Simulation summary

According to rev-vdW-DF2, the band of the O-H stretch of weakly hydrogen-bonded OH bonded to Si (the lower in wavenumber of 2 such; 3 modes per cell) at the reacting site before the step O-H* + Hf(OMe)4 → O-Hf(OMe)3* + MeOH on hydroxylated (101) face of α-cristobalite SiO2 with 4.9 OH nm⁻² present as single silanols (1.6 nm² cell) (remark: such values missed their lab check in r2SCAN+rVV10) has an intensity-weighted harmonic frequency ΣI_iω_i/ΣI_i of 3538 cm^-1.